First-principles data

Q: What does r2SCAN meta-GGA give for W7Mo24Cr in Fm-3m?
A: The mass density is 12.12 g/cm³, the E_compound − E_competing phases is 22 meV per atom, the E_coh is 6.06 eV/atom and the DOS at the Fermi level is 0.50 per eV per atom.

Task: estimate the r²SCAN+rVV10 result for Gd3Bi2O8 in Cm, monoclinic (remark: the magnetic order is undecided).
Answer: net magnetization 0.00 μB/atom

Q: What does r2SCAN meta-GGA give for BiGa2S4 in P4/nnc, tetragonal?
A: The Wulff shape elongation is 1.9, the Wulff shape flatness is 1, the dominant facet family's share of the equilibrium crystal shape (ECS) area is 42 %, the weighted surface energy γ̄ (Wulff shape) is 0.33 J m⁻², the E_f of a 5 nm nanoparticle is -0.645 eV/atom and the sphericity of the Wulff shape is 0.86.

Q: What does vdW-DF-cx give for GeMoO2 in Cmce, orthorhombic?
A: The ΔE_f is -1.14 eV/atom.